DFT results

heavily scandium-doped AlN (P63mc, 2.78% of the aluminum replaced, 1.3×10²¹ dopant atoms/cm³), non-SOC calculation, ordered array of neutral impurities, host at its undoped r2SCAN lattice constants by HSE06 on r2SCAN geometries (remark: not checked against measurements) -> mean position above Ev of the Sc d level in the conduction band 6.42 eV, energy above the valence band edge of the bottom of the conduction-band Sc d level 6.02 eV, maximum energy of the Sc d band within the conduction band (VBM = 0) 6.73 eV, Sc d-level filling in the conduction band 0.0 %, dopant (Sc) contribution to the Sc d level within the conduction band (CB) 58 %